First-principles data

Calculations on a Ge atom occupying a P lattice site in wurtzite-derived Zn<sub>2</sub>PN<sub>3</sub> (1 out of 6) with r2SCAN meta-GGA yield a substitution energy E<sub>sub</sub> of 3.17 eV.

Calculations on Sc substituting for Pt (10-fold site) in Pt3Ge2 in Cmcm (1 in 18) with r2SCAN meta-GGA yield a substitution energy E<sub>sub</sub> of -1.37 eV.

With HSE06 hybrid DFT, we obtain for a Sn atom occupying a Ga lattice site (site 2 of 2) in monoclinic Sc<sub>3</sub>In<sub>3</sub>Ga<sub>2</sub>N<sub>8</sub> in P2/m, no. 10 (1 out of 4) (remark: doubtful: the cell isn't fully relaxed) a substitution energy E<sub>sub</sub> of 1.95 eV.

Calculations on Mo substituting for Hf in HfZr3N2 in Cmmm (1 in 4) with GAM yield a substitution energy E<sub>sub</sub> of 1.51 eV.

Calculations on a Tl atom occupying a Cd lattice site (site 3 of 5) in trigonal Cd<sub>5</sub>ZnS<sub>5</sub>Te in P3m1, no. 156 (1 out of 20) with r2SCAN meta-GGA yield a substitution energy E<sub>sub</sub> of 1.70 eV.

Calculations on P substituting for O (next to 4 Sn) in a sheet of Sn3CuO4 (1 in 16) with DFT-LDA (remark: doubtful: it includes the strain energy of another functional's geometry) yield a substitution energy E<sub>sub</sub> of 5.48 eV.

With r2SCAN meta-GGA, we obtain for C substituting for Ge in GeSi5 in Amm2 (1 in 12) a substitution energy E<sub>sub</sub> of 1.44 eV.

With DFT (PBEsol), we obtain for an O atom occupying a N lattice site in monoclinic Hf<sub>5</sub>Zr<sub>2</sub>N<sub>2</sub> in C2/m, no. 12 (1 out of 8) a substitution energy E<sub>sub</sub> of -1.63 eV.

With r2SCAN meta-GGA, we obtain for a Li atom occupying a Si lattice site (6-fold site) in benitoite-type BaSi<sub>4</sub>O<sub>9</sub> (1 out of 8) a substitution energy E<sub>sub</sub> of 10.61 eV.

With HSE06 hybrid DFT, we obtain for a Sb atom occupying an As lattice site in hexagonal LaPdAs in P6<sub>3</sub>/mmc, no. 194 (1 out of 8) (remark: doubtful: it includes the strain energy of another functional's geometry) a substitution energy E<sub>sub</sub> of 0.53 eV.

With MACE-MPA-0 (machine-learned potential), we obtain for a La atom occupying an Y lattice site in rhombohedral YSc<sub>2</sub>Pd<sub>4</sub>In in R-3m, no. 166 (1 out of 4) a substitution energy E<sub>sub</sub> of 0.50 eV.

With BEEF-vdW, we obtain for a Cd atom occupying an Au lattice site in rhombohedral Y<sub>2</sub>Rh<sub>3</sub>Au in R-3m, no. 166 (1 out of 4) (remark: doubtful: it includes the strain energy of another functional's geometry) a substitution energy E<sub>sub</sub> of 0.68 eV.

Calculations on a Nb atom occupying a Ti lattice site in rhombohedral Hf<sub>3</sub>TiAl<sub>8</sub> in R3m, no. 160 (1 out of 4) with PET-MAD-S 1.6 (machine-learned potential) yield a substitution energy E<sub>sub</sub> of -0.02 eV.

Calculations on Ir substituting for Pt in Y4PtAl3 in Pmm2 (1 in 4) with rev-vdW-DF2 (remark: doubtful: it includes the strain energy of another functional's geometry) yield a substitution energy E<sub>sub</sub> of 0.70 eV.

Calculations on Zn substituting for Ag (site 2 of 4) in Ag4Al7 in P1 (1 in 12) with MACE-MPA-0 (machine-learned potential) (remark: doubtful) yield a substitution energy E<sub>sub</sub> of 0.15 eV.

Calculations on a Sn atom occupying an Al lattice site in cubic Y<sub>3</sub>Ni<sub>6</sub>Al<sub>2</sub> in Im-3m, no. 229 (1 out of 8) with AM05 (remark: doubtful: it includes the strain energy of another functional's geometry) yield a substitution energy E<sub>sub</sub> of 0.26 eV.

With N12, we obtain for an Ag atom occupying an Au lattice site in tetragonal TiAu<sub>2</sub> in I4/mmm, no. 139 (1 out of 18) (remark: doubtful: it includes the strain energy of another functional's geometry) a substitution energy E<sub>sub</sub> of 0.60 eV.

With DFT (PBEsol), we obtain for a Hf atom occupying a Zr lattice site in orthorhombic PbZrO<sub>3</sub> in Pbam, no. 55 (1 out of 8) (remark: doubtful: two programs disagree under PBEsol) a substitution energy E<sub>sub</sub> of -0.20 eV.

Calculations on Co substituting for Al in TiCu2Al in Fm-3m (1 in 8) with PET-OMat-S (machine-learned potential) yield a substitution energy E<sub>sub</sub> of 1.06 eV.

Calculations on an Ir atom occupying a Zn lattice site in zinc blende ZnTe (1 out of 16) with HSE06 hybrid DFT yield a substitution energy E<sub>sub</sub> of 2.77 eV.

With SevenNet-0 (machine-learned potential), we obtain for W substituting for Fe in L12 FePd3 in Pm-3m (1 in 8) a substitution energy E<sub>sub</sub> of 0.20 eV.

With HSE06 hybrid DFT, we obtain for a Hf atom occupying a Ti lattice site in monoclinic Ti<sub>6</sub>N in C2/m, no. 12 (1 out of 24) (remark: doubtful: it includes the strain energy of another functional's geometry) a substitution energy E<sub>sub</sub> of 0.30 eV.

Calculations on a Hf atom occupying a Ta lattice site in tetragonal TaNbW<sub>2</sub> in P4/mmm, no. 123 (1 out of 8) with DFT-LDA (remark: doubtful: it includes the strain energy of another functional's geometry) yield a substitution energy E<sub>sub</sub> of 0.53 eV.

Calculations on Au substituting for Cu in Ca4Cu in Pm-3m (1 in 8) with DFT (PBEsol) yield a substitution energy E<sub>sub</sub> of -1.55 eV.